Compound  Space group  Case  Theory  Result
3R-niobium(IV) sulfide  -  -  vdW-DF-cx  product of resistivity and electron mean free path in the ab plane 10.36 10⁻¹⁶ Ω m²; product of resistivity and electron mean free path along the c direction 59.42 10⁻¹⁶ Ω m²
NbC (columbium carbide)  P-6m2  -  DFT (PBE)  product of resistivity and electron mean free path in the ab plane 6.604 10⁻¹⁶ Ω m²; product of resistivity and electron mean free path along the c direction 8.441 10⁻¹⁶ Ω m²
hcp elemental lithium  P6_3/mmc  -  BLYP  product of resistivity and electron mean free path in the ab plane 9.197 10⁻¹⁶ Ω m²; product of resistivity and electron mean free path along the c direction 9.727 10⁻¹⁶ Ω m²; ΔE vs. BCC -4.01 meV atom⁻¹
BeAu2  I4/mmm  -  DFT (PBEsol)  product of resistivity and electron mean free path in the ab plane 8.637 10⁻¹⁶ Ω m²; product of resistivity and electron mean free path along the c direction 9.147 10⁻¹⁶ Ω m²
TiTaRuCu  P4mm  -  DFT (PBE)  product of resistivity and electron mean free path in the ab plane 16.68 10⁻¹⁶ Ω m²; product of resistivity and electron mean free path along the c direction 33.28 10⁻¹⁶ Ω m²
TaInSe2  P-6m2  -  DFT (PBE)  product of resistivity and electron mean free path in the ab plane 19.47 10⁻¹⁶ Ω m²; product of resistivity and electron mean free path along the c direction 33.57 10⁻¹⁶ Ω m²
Ti2VC3 (titanium vanadium carbide)  I4/mmm  -  DFT (PBEsol)  product of resistivity and electron mean free path in the ab plane 11.90 10⁻¹⁶ Ω m²; product of resistivity and electron mean free path along the c direction 11.35 10⁻¹⁶ Ω m²; ν (Hill average) 0.211; longitudinal sound speed in the polycrystalline material 10.21 km/s; aggregate shear-wave velocity V_S 6.180 km/s; Θ_D (elastic) 960.6 K
TaWN (tantalum tungsten nitride)  P3m1  -  DFT (PBE)  product of resistivity and electron mean free path in the ab plane 7.150 10⁻¹⁶ Ω m²; product of resistivity and electron mean free path along the c direction 5.676 10⁻¹⁶ Ω m²
3R-TaS2  R3m  started as R3m (form 1)  PBE+D3(BJ)  product of resistivity and electron mean free path in the ab plane 10.96 10⁻¹⁶ Ω m²; product of resistivity and electron mean free path along the c direction 345.6 10⁻¹⁶ Ω m²; energy difference ΔE with respect to the trigonal prismatic 2H phase 3.80 meV atom⁻¹